The (100) surface of SrHF (space group P4/nmm) (14.3 Å film) was studied in HSE06, where its valence band maximum below the vacuum level equals 4.5 eV.
Within LDA, a free-standing 2D crystal of bulk Janus 2H-MoSSe (2-layer-thick film) (remark: doubtful) is found to have a valence band maximum below the vacuum level of 6.1 eV.